According to r2SCAN+rVV10, ordered GaTe₀.₂₅Se₀.₇₅ in P6₃mc, No. 186 (600 K) has a median phonon group velocity (heat-carrying modes, minimum-κ direction) of 1.3 km s⁻¹ and a median lifetime of heat-carrying phonons along the direction of lowest thermal conductivity of 39 ps.
At the r2SCAN+rVV10 level, ordered SnSe₀.₅S₁.₅ in Cm, No. 8 (600 K) shows a median phonon group velocity (heat-carrying modes, minimum-κ direction) of 1.3 km s⁻¹ and a median lifetime of heat-carrying phonons along the direction of lowest thermal conductivity of 36 ps.
According to r2SCAN+rVV10, Tl₂CaO₂ in R3̄m, No. 166 (300 K) has a median speed of heat-carrying phonons along the highest-κ direction of 1.6 km s⁻¹ and a median τph (heat carriers, highest-κ direction) of 7.3 ps.
According to r2SCAN+rVV10, GaSe in C2/m, No. 12 (300 K) has a median speed of heat-carrying phonons along the highest-κ direction of 1.6 km s⁻¹ and a median τph (heat carriers, highest-κ direction) of 27 ps.